Simulation summary

* monoclinic hafnium dioxide, pair made of the copper interstitial and tin substituting for hafnium, charge 0, spin 1/2, about C1 symmetry, nucleus: Cu with 3 O at 1.97 to 2.03 Å, 1 Sn at 2.45 Å and 2 Hf at 2.75 Å, part of the defect, 2.45 Å from the atom with the most spin: hybrid DFT (HSE06) (remark: this charge is never the stable one) net spin on the atom (in its Voronoi cell) 0.091 electrons, net s spin on the atom (in its PAW sphere) 0.010 electrons, net p spin on the atom (in its PAW sphere) 0.006 electrons, net d spin on the atom (in its PAW sphere) 0.049 electrons